[SevenNet-l3i5+D3(BJ) (machine-learned potential)] Mg₂PCl [R3m]: formation energy = -0.90 eV per atom
[PET-MAD-S 1.6 (machine-learned potential)] SrSn₂ [P6/mmm]: volume = 32.7 Å³ per atom
[DFT-PBE] Ga₅P₄As [R3m]: formation energy = -0.40 eV per atom
[PET-OMat-S (machine-learned potential)] Zr₅C₂N₃ [C2/m]: bulk modulus = 232 GPa
[DFT-PBE] Ni₅Zn₄Ga [P4/m]: volume = 12.2 Å³ per atom
[SCAN] Ge₂SbGaTe₅ [P3m1] (remark: doubtful: it includes the strain energy of another functional's geometry): formation energy = -0.07 eV per atom
[DFT-PBE] MgZr3 [Pm-3m]: elastic constant C44 = 50.44 GPa, Poisson's ratio (Hill average) = 0.285, longitudinal speed of sound in a polycrystal = 4.972 km/s, transverse speed of sound in a polycrystal = 2.727 km/s, elastic Debye temperature = 319.3 K
[DFT-PBEsol] In₂GaPAs₂ [P-4m2], +2% biaxial strain in the (001) plane, other dimensions held: computed band gap = 0.00 eV
[GFN1-xTB (tight binding)] SnSi₂Ge₃ [P3m1]: bulk modulus = 69 GPa
[r2SCAN+D3(BJ)] Hg₃STe₂ [P-3m1], on the lattice of Cd3STe2: density of states within about 0.2 eV of the Fermi level = 0.435 states/eV per atom
[DFT-PBE] CoZn [P-6m2], +2.25% biaxial strain in the (0001) plane (remark: doubtful): energy relative to the unstrained cell = 10.16 meV/atom
[DFT-PBEsol] GaBO3 [R-3c], on the lattice of AlBO3 (remark: doubtful): hole mass (harmonic mean over directions) = 1.394 m_e
[DFT-r2SCAN] KSrCO₃F [P-6m2], +1.5% uniaxial strain along [0001] (remark: without LO-TO splitting): highest zone-center phonon frequency = 1441 cm⁻¹
[RPBE] Ti₂MnRh [P4/mmm] (remark: doubtful): density of states within about 0.2 eV of the Fermi level = 0.264 states/eV per atom
[SCAN] In2Al2NAs3 [Pm]: density of states within about 0.2 eV of the Fermi level = 0.071 states/eV per atom
[rigid-ion Morse (force field)] SiGeO₄ [P1]: volume = 20.1 Å³ per atom